At the r²SCAN level, TiNi3Al2 [#164] shows a formation energy from the elements of -0.6 eV/atom.
According to r2SCANh, Lu2Si2O7 [C2/m] has a formation energy from the elements of -3.5 eV/atom.
According to r²SCAN, MgCdSn2P4 [I-4] has a formation energy from the elements of -0.3 eV/atom.
At the r2SCAN+U level, Fe3PaO8 [#8] shows a formation energy from the elements of -2.0 eV/atom.
According to r2SCAN+rVV10, Au3InBi2 [#63] has a formation energy from the elements of -0.1 eV/atom.
At the r²SCAN level, Ag2SiF6 [#12] shows a formation energy from the elements of -2.5 eV/atom.
At the GGA-PBEsol level, Rh2As [Fm-3m] shows a formation energy from the elements of -0.5 eV/atom.
According to HSE, Ba3Lu4O9 [R3] has a formation energy from the elements of -3.3 eV/atom.